Simulation summary

cubic Ni2GeO4 (nickel germanate) (Fd-3m, #227), at a pressure of 8 GPa by r2SCAN+rVV10 => largest spin moment on one atom 1.667 μB; vs experiment: Ni2GeO4 (spinel, Fd-3m) at ambient pressure: ordered moment = 2.2 μB (for Ni, neutron diffraction)
monoclinic SbNTe (P21/c, #14) by HLE17 => theoretical smallest direct gap 1.127 eV
tetragonal CuAgZnSiTe4 (I-4, #82) by DFT (LDA) => formation energy -0.11 eV per atom
orthorhombic LaRuGeSi2 (Fmm2, #42) by MN15-L => theoretical band gap 0.00 eV
hexagonal V4C2PS (P-6m2, #187) by DFT-PBEsol => density of states within about 0.2 eV of the Fermi level 0.559 states/eV per atom, shear modulus (Hill average) 142.7 GPa, Young's modulus (Hill average) 355.5 GPa, elastic constant C11 392.0 GPa, elastic constant C12 112.9 GPa, elastic constant C13 178.9 GPa
rhombohedral CdSnAsSb (R3m, #160) by PET-OMat-S (machine-learned potential) => formation energy -0.06 eV per atom
KScMnCl6 (P312) by DFT-HSE06 => lowest optical phonon at the zone centre (negative if imaginary) 63.43 cm⁻¹
orthorhombic Al3BP3Sb (Amm2, #38) by PET-MAD-S 1.6 (machine-learned potential) => shear modulus (Hill average) 52.15 GPa, Young's modulus (Hill average) 129.4 GPa, Poisson's ratio (Hill average) 0.240, Vickers hardness (empirical estimate) 7.875 GPa, longitudinal speed of sound in a polycrystal 6.933 km/s, transverse speed of sound in a polycrystal 4.053 km/s
Ba2CuO2F (R-3m), +1% biaxial strain in the (0001) plane by DFT-r2SCAN => static dielectric constant 11.7
orthorhombic AgSi (Immm, #71) by HSEsol => theoretical band gap 0.00 eV
trigonal ordered LiSe0.75S0.25 (P3m1, #156) by DFT-r2SCAN => theoretical band gap 0.63 eV
rhombohedral ordered BaS0.25Se0.75 (R-3m, #166) by DFT-PBEsol => bulk modulus 42 GPa